| Crystal | Space group | Case | Theory | Remark | ²⁹Si isotropic hf coupling (A_xx + A_yy + A_zz)/3 [MHz] | b(²⁹Si) (A∥ = a + 2b) [MHz] |
|---|---|---|---|---|---|---|
| 4H-SiC | - | pair made of a H interstitial and a vanadium atom occupying a Si lattice site, 4H polytype, charge 0, spin 1, on the quasi-cubic site of Si, about Cs symmetry, nucleus: Si with 4 C at 1.84 to 1.93 Å, 2.73 Å from the atom with the most spin, mean of 2 alike | DD-PBE0 on HSE06 geometries | the isotropic part lacks core polarization | -19.5 | -0.89 |
| zircon-type ZrSiO₄ | - | vacancy–vacancy complex (v_{O}–v_{O}), charge -3, spin 1/2, about C1 symmetry, nucleus: Si with 4 O at 1.59 to 1.64 Å, 3.21 Å from the atom with the most spin | hybrid DFT (HSE06) | the isotropic part lacks core polarization | -18.2 | -1.18 |
| zinc-blende SiGe | - | H–Sn complex (Hᵢ–Sn_{Ge}), an ordered alloy, charge 0, spin 1/2, about C3v symmetry, nucleus: Si with 1 H at 1.56 Å, 3 Ge at 2.39 Å and 1 Sn at 2.85 Å, 2.85 Å from the atom with the most spin | r2SCAN on HSE06 geometries | this charge is never the stable one; sensitive to the k-mesh; the isotropic part lacks core polarization | 0.93 | 1.38 |
| quartz (SiO₂) | P3₂21 | Ag atom occupying a Si lattice site (Ag_{Si}), charge +1, spin 1, about C1 symmetry, nucleus: Si with 4 O at 1.59 to 1.70 Å, 1.7 Å from the atom with the most spin, mean of 2 alike | hybrid DFT (HSE06) | a lower, rearranged state exists; may be spin-contaminated; the isotropic part lacks core polarization | 17.2 | -0.55 |
| diamond cubic Si | - | Cr–Sn complex (Crᵢ–Sn_{Si}), charge +1, spin 5/2, about C2v symmetry, nucleus: Si with 4 Si at 2.34 to 2.36 Å, 4.54 Å from the atom with the most spin, mean of 4 alike | PBEsol on HSE06 geometries | the isotropic part lacks core polarization | -3.66 | -0.20 |
| zinc-blende GaAs | - | Si–O complex (Si_{Ga}–O_{As}), charge +1, spin 1/2, about C1 symmetry, nucleus: Si with 1 O at 1.62 Å and 3 As at 2.38 to 2.48 Å, part of the defect, 3.96 Å from the atom with the most spin | DD-PBE0 on HSE06 geometries | this charge is never the stable one; rough, as it's sensitive to the k-mesh; the isotropic part lacks core polarization | -0.47 | -1.87 |
| beta-Si₃N₄ | - | vanadium atom occupying a Si lattice site, charge 0, spin 1/2, about Cs symmetry, nucleus: Si with 4 N at 1.72 to 1.74 Å, 3.05 Å from the atom with the most spin, mean of 2 alike | hybrid DFT (HSE06) | the isotropic part lacks core polarization | -20.0 | -1.17 |
| zinc-blende GaP | - | Te–Si complex (Te_{P}–Si_{Ga}), charge +1, spin 1/2, about C3v symmetry, nucleus: Si with 3 P at 2.24 Å and 1 Te at 2.87 Å, part of the defect and with the most spin | hybrid DFT (HSE06) | this charge is never the stable one; the isotropic part lacks core polarization | -228 | -46.8 |